Simulation summary

Within PBEsol, the (100) facet of CaCuGa₂Pd (No. 119) (8.5-Å-thick slab) is found to have a surface energy of 1.07 J/m^2.
Within SCAN0, Cd₂CuGaSe₄ (No. 42) is found to have a computed energy gap of 2.17 eV.